{"formula": "bare TiN(100) slab", "case": "reaction [C4H7O2]* + Mo(CO)6 → [C4H7O2]Mo(CO)5* + CO at a full inhibitor layer of butanoic acid (bound by nPrCOOH → C4H7O2* + ½ H2; 5.6 per nm²), at a gas pressure of 10 Pa, in a 1.78 nm² simulation cell", "xc": "transition-state theory on rev-vdW-DF2//r²SCAN+rVV10", "remark": "not checked against measurements; from a constrained structure, not a true saddle; with estimated vibrations", "common logarithm of the forward reaction rate coefficient (per second, from the adsorbed state) at 250 °C": -50.5}
{"formula": "amorphous SiO2 with 4.1 OH per nm², carrying the product of O-H* + Mo(PhEt)2 → O-Mo(PhEt)(PhEt·H)*", "case": "reaction Mo(PhEt)(PhEt·H)* + H2 → Mo(PhEt·H)(H2)* + PhEt (with the co-reactant's H-H bond parted), 1.45 nm² cell, gas at 10 Pa", "xc": "transition-state theory on optB88-vdW//r²SCAN+rVV10", "remark": "not checked against measurements; a lower path may exist; one patch of a glass that a learned potential made; the precursor's own reaction is doubtful; the slab has a lower form", "common logarithm of the forward reaction rate coefficient (per second, from the adsorbed state) at 250 °C": 1.4}
{"formula": "clean Ru(0001) surface", "case": "reaction [C12H28NSi]* + HfCl4 → Cl* + [C12H28NSi]HfCl3* at a full inhibitor layer of (dimethylamino)dimethyl(octyl)silane (bound by SiMe2(nOct)(NMe2) → SiC12H28N* + ½ H2; 1.9 per nm²), less one molecule per cell,, at a gas pressure of 10 Pa, in a 1.57 nm² simulation cell", "xc": "transition-state theory on optB88-vdW//r²SCAN+rVV10", "remark": "not checked against measurements; from a constrained structure, not a true saddle; the reference layer relaxed to a lower form; with estimated vibrations", "common logarithm of the forward reaction rate coefficient (per second, from the adsorbed state) at 250 °C": 2.0}
{"formula": "amorphous HfO2 surface bearing 6.7 OH groups per nm²", "case": "reaction [C2H3O2]* + HfCpCl3 → Cl* + [C2H3O2]Hf(C5H5)Cl2* (HfCpCl3 = trichloro(cyclopentadienyl)hafnium) at a full inhibitor layer of acetic acid (bound by AcOH + OH* → C2H3O2* + H2O; 6.7 per nm²), less one molecule per cell,, at a gas pressure of 10 Pa, in a 1.19 nm² simulation cell", "xc": "transition-state theory on rev-vdW-DF2//r²SCAN+rVV10", "remark": "not checked against measurements; an unconfirmed saddle; one patch of a glass that a learned potential made; other bonds change too; with estimated vibrations", "common logarithm of the forward reaction rate coefficient (per second, from the adsorbed state) at 250 °C": 0.5}
{"formula": "bare Cu(111)", "case": "reaction AlEt3 → C6H14Al* + H* (by C-H scission; AlEt3 = triethylaluminium) at a full inhibitor layer of butanethiol (bound by BuSH → C4H9S* + ½ H2; 6.1 per nm²), 1.48 nm² cell, gas at 10 Pa", "xc": "transition-state theory on rev-vdW-DF2//r²SCAN+rVV10", "remark": "not checked against measurements; a surface atom is drawn up, over an unknown barrier; from a constrained structure, not a true saddle; with estimated vibrations", "common logarithm of the forward reaction rate coefficient (per second, from the adsorbed state) at 250 °C": -15.1}
{"formula": "0.50 ML O/W(110) in the (2×1) phase (3-fold hollow sites)", "case": "reaction [C4H9S]* + Ru(EtCp)2 → EtCp* + [C4H9S]Ru(EtCp) (Ru(EtCp)2 = bis(ethylcyclopentadienyl)ruthenium) at a full inhibitor layer of butanethiol (bound by BuSH → C4H9S* + ½ H2; 5.3 per nm²), at a gas pressure of 10 Pa, in a 1.70 nm² simulation cell", "xc": "transition-state theory on optB88-vdW//r²SCAN+rVV10", "remark": "not checked against measurements; an inhibitor lifts off the surface, over an unknown barrier; from a constrained structure, not a true saddle; with estimated vibrations", "common logarithm of the forward reaction rate coefficient (per second, from the adsorbed state) at 250 °C": -44.5}
{"formula": "amorphous Al2O3 surface bearing 7.2 OH groups per nm²", "case": "reaction O-[C6H12BO2]* + MoO2Cl2 → O-MoOCl2(O[C6H12BO2])* at a full inhibitor layer of pinacolborane (bound by HBpin + H* → BC6H12O2* + H2; 2.7 per nm²), less one molecule per cell,, at a gas pressure of 10 Pa, in a 1.11 nm² simulation cell", "xc": "transition-state theory on optB88-vdW//r²SCAN+rVV10", "remark": "not checked against measurements; one patch of a glass that a learned potential made; the slab has a lower form; with estimated vibrations", "common logarithm of the forward reaction rate coefficient (per second, from the adsorbed state) at 400 °C": -2.2}